Simulation summary

compound, space group, case, method, remark, result
GeHgRb₂Se₄, -, "thin (001)-oriented layer, approximately 14 Å thick, indexed in the ordered unit cell, with Te on the outermost Se sites", GGA-PBEsol, "doubtful: the cells may differ in a second way, such as a distortion that only some of them made, so their differences needn't come from the stated change", mean distance to the closest neighbouring atom 2.739 angstrom; thickness d from the bottommost to the topmost atom 13.95 angstrom; distance from a substituent to the closest unsubstituted atom of the slab 2.638 angstrom
C₂CoPu, "Amm2, #38", "(010)-oriented surface, 6.7 Å thick film", GGA-PBEsol, doubtful, mean distance to the closest neighbouring atom 1.795 angstrom; slab thickness between the outermost nuclei 5.711 angstrom; shortest interatomic distance 1.354 angstrom
Al₃Ni₂Pd, "P4/mmm, #123", "(101)-oriented surface, 13.8 Å thick film", r²SCAN, -, mean distance to the closest neighbouring atom 2.467 angstrom; slab thickness between the outermost nuclei 12.74 angstrom; shortest interatomic distance 2.350 angstrom
Ga₆Sr, "P4/nbm, #125", "(101)-oriented surface, 4.8 Å thick film", GGA-PBEsol, -, mean distance to the closest neighbouring atom 2.603 angstrom; slab thickness between the outermost nuclei 4.145 angstrom; shortest interatomic distance 2.464 angstrom
Ag₄CuMg₅, "P4/mmm, #123", "(101)-oriented surface, 12.6 Å thick film", r²SCAN, -, mean distance to the closest neighbouring atom 2.779 angstrom; slab thickness between the outermost nuclei 11.95 angstrom; shortest interatomic distance 2.643 angstrom
PdRuZr₂, "P4/mmm, #123", "(110)-oriented surface, 6.8 Å thick film", r²SCAN, -, mean distance to the closest neighbouring atom 2.747 angstrom; slab thickness between the outermost nuclei 4.711 angstrom; shortest interatomic distance 2.651 angstrom
CaCu₂Ge, "P6₃/mmc, #194", "(10-10)-oriented surface, 3.6 Å thick film", r²SCAN, -, mean distance to the closest neighbouring atom 2.509 angstrom; slab thickness between the outermost nuclei 2.265 angstrom; shortest interatomic distance 2.411 angstrom
MgSnSr, "Pnma, #62", "(100)-oriented surface, 12.1 Å thick film", r²SCAN, -, mean distance to the closest neighbouring atom 3.043 angstrom; slab thickness between the outermost nuclei 11.51 angstrom; shortest interatomic distance 2.776 angstrom